Computed values

PbBiO(PO4) [P-1] by r²SCAN shifted to the HSE06 gap => E_onset (direct absorption, α = 1/μm) 4.83 eV, calculated offset of the absorption onset above the band gap 0.16 eV, E_onset (direct absorption, α = 10/μm) 5.06 eV, 589 nm absorption coefficient due to k-conserving transitions 0.00 per μm, ideal PCE at 0.5 μm absorber thickness (direct transitions only) 0.0 %
NaPbScCl6 [P-31c] by r²SCAN shifted to the HSE06 gap with spin–orbit coupling => E_onset (direct absorption, α = 1/μm) 4.91 eV, calculated offset of the absorption onset above the band gap 0.01 eV, E_onset (direct absorption, α = 10/μm) 4.91 eV, 589 nm absorption coefficient due to k-conserving transitions 0.00 per μm, ideal PCE at 0.5 μm absorber thickness (direct transitions only) 0.0 %
LiCdScBr6 [P-31c] by r²SCAN+rVV10 shifted to the HSE06 gap => E_onset (direct absorption, α = 1/μm) 4.23 eV, calculated offset of the absorption onset above the band gap 0.11 eV, E_onset (direct absorption, α = 10/μm) 4.34 eV, 589 nm absorption coefficient due to k-conserving transitions 0.00 per μm, ideal PCE at 0.5 μm absorber thickness (direct transitions only) 0.0 %
CsPdAlF6 [Pnma] by r²SCAN shifted to the HSE06 gap => E_onset (direct absorption, α = 1/μm) 4.21 eV, calculated offset of the absorption onset above the band gap 0.39 eV, E_onset (direct absorption, α = 10/μm) 4.24 eV, 589 nm absorption coefficient due to k-conserving transitions 0.00 per μm, ideal PCE at 0.5 μm absorber thickness (direct transitions only) 0.1 %
rubidium difluoroiodate [Pca2_1] by r²SCAN shifted to the HSE06 gap => E_onset (direct absorption, α = 1/μm) 5.70 eV, calculated offset of the absorption onset above the band gap 0.00 eV, E_onset (direct absorption, α = 10/μm) 5.79 eV, 589 nm absorption coefficient due to k-conserving transitions 0.00 per μm, ideal PCE at 0.5 μm absorber thickness (direct transitions only) 0.0 %
KGaPH [P3m1] by r²SCAN shifted to the HSE06 gap => E_onset (direct absorption, α = 1/μm) 2.78 eV, calculated offset of the absorption onset above the band gap 0.02 eV, E_onset (direct absorption, α = 10/μm) 3.14 eV, 589 nm absorption coefficient due to k-conserving transitions 0.00 per μm, ideal PCE at 0.5 μm absorber thickness (direct transitions only) 7.3 %
LaNCl3 [P-1] by r²SCAN+rVV10 shifted to the HSE06 gap => E_onset (direct absorption, α = 1/μm) 5.88 eV, calculated offset of the absorption onset above the band gap 0.15 eV, E_onset (direct absorption, α = 10/μm) 6.09 eV, 589 nm absorption coefficient due to k-conserving transitions 0.00 per μm, ideal PCE at 0.5 μm absorber thickness (direct transitions only) 0.0 %
Sr2CrTaO6 [I4/m] by r²SCAN+U shifted to the HSE06 gap => E_onset (direct absorption, α = 1/μm) 4.79 eV, calculated offset of the absorption onset above the band gap 0.83 eV, E_onset (direct absorption, α = 10/μm) 5.02 eV, 589 nm absorption coefficient due to k-conserving transitions 0.00 per μm, ideal PCE at 0.5 μm absorber thickness (direct transitions only) 0.0 %
Rb2Cd2TeO6 [C2/m] by r²SCAN shifted to the HSE06 gap => E_onset (direct absorption, α = 1/μm) 4.24 eV, calculated offset of the absorption onset above the band gap 0.93 eV, E_onset (direct absorption, α = 10/μm) 4.87 eV, 589 nm absorption coefficient due to k-conserving transitions 0.00 per μm, ideal PCE at 0.5 μm absorber thickness (direct transitions only) 0.2 %
Rb3NdDy2S6 [C2/m] by r²SCAN+rVV10 shifted to the HSE06 gap (remark: 4f levels left out) => E_onset (direct absorption, α = 1/μm) 3.74 eV, calculated offset of the absorption onset above the band gap 0.58 eV, E_onset (direct absorption, α = 10/μm) 3.83 eV, 589 nm absorption coefficient due to k-conserving transitions 0.00 per μm, ideal PCE at 0.5 μm absorber thickness (direct transitions only) 0.4 %
yttrium selenite [P6_3/m] by r²SCAN shifted to the HSE06 gap => E_onset (direct absorption, α = 1/μm) 6.36 eV, calculated offset of the absorption onset above the band gap 0.14 eV, E_onset (direct absorption, α = 10/μm) 6.53 eV, 589 nm absorption coefficient due to k-conserving transitions 0.00 per μm, ideal PCE at 0.5 μm absorber thickness (direct transitions only) 0.0 %
CaCu(CO3)2 [P-1] by r²SCAN shifted to the HSE06 gap => E_onset (direct absorption, α = 1/μm) 4.11 eV, calculated offset of the absorption onset above the band gap 0.29 eV, E_onset (direct absorption, α = 10/μm) 4.81 eV, 589 nm absorption coefficient due to k-conserving transitions 0.00 per μm, ideal PCE at 0.5 μm absorber thickness (direct transitions only) 0.0 %
KPbMnCl5 [C2/c] by r²SCAN+U+rVV10 shifted to the HSE06 gap => E_onset (direct absorption, α = 1/μm) 4.85 eV, calculated offset of the absorption onset above the band gap 0.09 eV, E_onset (direct absorption, α = 10/μm) 5.08 eV, 589 nm absorption coefficient due to k-conserving transitions 0.00 per μm, ideal PCE at 0.5 μm absorber thickness (direct transitions only) 0.0 %
ScGaO3 [R-3] by r²SCAN shifted to the HSE06 gap => E_onset (direct absorption, α = 1/μm) 6.31 eV, calculated offset of the absorption onset above the band gap 0.11 eV, E_onset (direct absorption, α = 10/μm) 6.57 eV, 589 nm absorption coefficient due to k-conserving transitions 0.00 per μm, ideal PCE at 0.5 μm absorber thickness (direct transitions only) 0.0 %
BaMn2(P2O7)2 [P-1] by r²SCAN+U shifted to the HSE06 gap => E_onset (direct absorption, α = 1/μm) 3.34 eV, calculated offset of the absorption onset above the band gap 0.21 eV, E_onset (direct absorption, α = 10/μm) 4.16 eV, 589 nm absorption coefficient due to k-conserving transitions 0.00 per μm, ideal PCE at 0.5 μm absorber thickness (direct transitions only) 1.8 %
AcBrClF [R3m] by r²SCAN+rVV10 shifted to the HSE06 gap => E_onset (direct absorption, α = 1/μm) 6.02 eV, calculated offset of the absorption onset above the band gap 0.30 eV, E_onset (direct absorption, α = 10/μm) 6.83 eV, 589 nm absorption coefficient due to k-conserving transitions 0.00 per μm, ideal PCE at 0.5 μm absorber thickness (direct transitions only) 0.0 %